Formula; Symmetry; Theory; Unit cell dimension a [Å]; Length of lattice vector b [Å]; Cell length c [Å]
In₄P₃Sb; P1; r2SCAN; 4.290; 7.429; 7.432